Computed values

| Compound | Symmetry | Functional | Theoretical VBM–CBM gap [eV] |
|---|---|---|---|
| Fe3NiP2 | No. 38 | r2SCAN | 0.00 |